DFT results

When FrZnI3 (P63/mmc, no. 194) is calculated with HSE06, the maximum zone-centre phonon frequency ω_max of the modelled cell is 149.4 cm^-1.
When AuCdI3 (C2/m) is calculated with r²SCAN+D3(BJ) (remark: doubtful), the reciprocal of the direction-averaged inverse hole effective mass is 1.201 m0.